Formula, Symmetry, System, Theory, Result
tetragonal intermetallic Ti3IrCo2, "P4/mmm, #123", -, GGA-PBEsol, lattice parameter a 2.941 Å; c-axis lattice parameter 9.256 Å; ρ_calc 9.411 g/cm³; mean distance to the closest neighbouring atom 2.564 Å; minimum nearest-neighbour distance 2.538 Å
tetragonal intermetallic Y4IrAg3, "P4/mmm, #123", -, r²SCAN, lattice parameter a 3.536 Å; c-axis lattice parameter 14.59 Å; ρ_calc 7.936 g/cm³; mean distance to the closest neighbouring atom 3.063 Å; minimum nearest-neighbour distance 2.980 Å
monoclinic YWN3 (yttrium tungsten nitride), "Pm, #6", "carbon replacing nitrogen (site 2 of 3), substitution level 1/21", r²SCAN, lattice parameter a 4.059 Å; b-axis lattice constant 3.626 Å; c-axis lattice parameter 5.574 Å; avg. dopant–NN distance 1.859 Å; volumetric strain based on volume per atom 0.671 %
CaIrO3-type MgSiO3, -, -, HSE, lattice parameter a 2.679 Å; b-axis lattice constant 9.081 Å; c-axis lattice parameter 6.642 Å
cubic intermetallic WFe3, "Pm-3m, #221", -, GGA-PBEsol, lattice parameter a 3.582 Å; ρ_calc 12.70 g/cm³; mean distance to the closest neighbouring atom 2.533 Å; minimum nearest-neighbour distance 2.533 Å
AuAg2, Fddd, "Cu substituting for Au, 1 in 8", r²SCAN, "lattice parameter a 5.882 Å; b-axis lattice constant 5.883 Å; c-axis lattice parameter 23.79 Å; doped-site bond distance d_avg, averaged over the 12 nearest neighbours 2.855 Å; volumetric strain based on volume per atom -1.263 %"
D024 TiPd3, "P6_3/mmc, #194", "arsenic replacing titanium (site 2 of 2), 25% As substitution", r²SCAN, "lattice parameter a 5.519 Å; c-axis lattice parameter 9.055 Å; doped-site bond distance d_avg, averaged over the 12 nearest neighbours 2.782 Å; volumetric strain based on volume per atom 1.184 %"
orthorhombic Cd3HgS2Te2, "Amm2, #38", "indium replacing cadmium (site 1 of 2), substitution level 1/12", r²SCAN, "lattice parameter a 4.435 Å; b-axis lattice constant 8.864 Å; c-axis lattice parameter 12.40 Å; doped-site bond distance d_avg, averaged over the 4 nearest neighbours 2.696 Å; volumetric strain based on volume per atom 0.989 %"
orthorhombic BeSiN2, -, "nickel replacing silicon, substitution level 1/8", HSE, "lattice parameter a 4.995 Å; b-axis lattice constant 5.707 Å; c-axis lattice parameter 4.690 Å; doped-site bond distance d_avg, averaged over the 4 nearest neighbours 1.846 Å; volumetric strain based on volume per atom 0.925 %"
monoclinic Tl2TeCl2Br4, "C2/m, #12", "indium replacing thallium, substitution level 1/8", r²SCAN, "lattice parameter a 12.60 Å; b-axis lattice constant 7.538 Å; c-axis lattice parameter 7.679 Å; doped-site bond distance d_avg, averaged over the 11 nearest neighbours 3.685 Å; volumetric strain based on volume per atom 0.044 %"
cubic intermetallic Nb9Mo7, "Pm-3m, #221", "tin replacing niobium (next to 7 Mo and 1 Nb), substitution level 1/18", r²SCAN, "lattice parameter a 6.468 Å; doped-site bond distance d_avg, averaged over the 8 nearest neighbours 2.849 Å; volumetric strain based on volume per atom 0.612 %"
monoclinic Cs2HgI4 (cesium mercury iodide), "P2_1, #4", -, GGA-PBEsol, lattice parameter a 7.809 Å; b-axis lattice constant 8.339 Å; c-axis lattice parameter 10.86 Å